Simulation summary

Compound & Symmetry & observed & Functional & Remark & Formation energy [eV/atom] \\
\hline
Cs4CdAsP & R3m & - & PET-OMat-S+D3(BJ) (machine-learned potential) & - & -0.36 \\
GaAlSb2 & P-4m2 & - & PBEsol & - & -0.11 \\
SrCo2As2 & I4/mmm & - & MACE-MPA-0 (machine-learned potential) & - & -0.62 \\
Sn2CdO3 & P4/nmm & - & SevenNet-l3i5 (machine-learned potential) & doubtful: it includes the strain energy of another functional's geometry & -1.06 \\
TiSiO4 & Cmmm & - & AM05 & doubtful: it includes the strain energy of another functional's geometry & -2.80 \\
Hf4Zr2CN5 & Cm & - & PBEsol & - & -1.83 \\
V2OTeI2 & Pmm2 & - & rev-vdW-DF2 & - & -1.01 \\
Zr4GeO10 & Immm & - & PBEsol & - & -2.96 \\
K2P4S7 & C2/c & - & MS2 & doubtful: it includes the strain energy of another functional's geometry & -0.48 \\
Sn6C5Ge & P3m1 & - & LDA & - & 0.79 \\
Ni6BSi2 & P-62m & - & revPBE & doubtful: it includes the strain energy of another functional's geometry & -0.46 \\
hexagonal GeSb4Te7 & P-3m1 & formation enthalpy = -135.32 kJ/mol (layered tetradymite-like, 298 K, silver-saturated, extrapolated from 455-505 K, EMF of galvanic cells) & rVV10 & - & -0.12 \\
LiAg2Ga & Fm-3m & - & rSCAN & - & -0.20 \\
GaAl2P2As & Imm2 & - & r2SCAN & - & -0.64 \\
Hf2TiVO8 & Cm & - & r2SCAN+rVV10 & doubtful: it includes the strain energy of another functional's geometry & -3.42 \\
HgZn3S3Se & P3m1 & - & optB88-vdW & doubtful: it includes the strain energy of another functional's geometry & -0.67 \\
CdZnS2 & P3m1 & - & LDA & - & -0.77 \\
Heusler TiCo2Mn & - & - & LDA & - & -0.22 \\
Ba3BAsO3 & P63/mmc & - & PBE & - & -2.30 \\
PbTi2HfO6 & R32 & - & r2SCAN & doubtful: it includes the strain energy of another functional's geometry & -2.72 \\
Sn3GeS4 & Cm & - & rev-vdW-DF2 & - & -0.51 \\
HfNbN2 & Imma & - & PBEsol & - & -1.59 \\
Ta2O5 & I4/mmm & Ta2O5 (phase not stated): formation enthalpy = -2090 kJ/mol (298 K) & LDA & - & -3.04 \\
Na6ZnGa2 & R-3m & - & LDA & - & -0.01 \\